Simulation summary

When Ba2 I6 Pb1 (P-3) is calculated with vdW-DF-cx, the ρ_calc is 5.76 g/cc and the E_compound − E_competing phases is 7 meV per atom.

When Ag1 In1 S6 Sn2 (C2/c) is calculated with r2SCAN, the ρ_calc is 4.66 g/cc, the E_compound − E_competing phases is 11 meV per atom and the cohesive energy is 3.48 eV atom⁻¹.

We ran r2SCAN on B1 Pt3 (P63/mcm) and found that its ρ_calc is 18.22 g/cc, its cohesive energy is 6.03 eV atom⁻¹ and its density of states at the Fermi level is 0.33 per eV per atom.

When H3 Mn1 Na1 (Pm-3m) is calculated with r2SCAN, the ρ_calc is 2.73 g/cc, the E_compound − E_competing phases is 34 meV per atom, the cohesive energy is 2.41 eV atom⁻¹ and the density of states at the Fermi level is 0.24 per eV per atom.

When Mn2Os2Al (I4/mmm) is calculated with r2SCAN, the ρ_calc is 12.72 g/cc, the cohesive energy is 5.49 eV atom⁻¹ and the density of states at the Fermi level is 0.42 per eV per atom.

We ran r2SCAN on Gd2Pd4PtHg (P4/mmm) and found that its ρ_calc is 12.97 g/cc, its E_compound − E_competing phases is 31 meV per atom, its cohesive energy is 4.61 eV atom⁻¹ and its density of states at the Fermi level is 0.27 per eV per atom.

When Al1 Co6 Ge6 (P6/mmm) is calculated with PBE, the ρ_calc is 7.91 g/cc, the E_compound − E_competing phases is 121 meV per atom, the cohesive energy is 4.44 eV atom⁻¹ and the density of states at the Fermi level is 0.34 per eV per atom.

We ran PBE on CsCu2AuSe2 (C2/m) and found that its ρ_calc is 5.30 g/cc, its E_compound − E_competing phases is -11 meV per atom and its cohesive energy is 3.16 eV atom⁻¹.